Computed values

We ran EAM (force field) on FeCoPtNi [Pmmm] and found that its incompressibility is 185 GPa.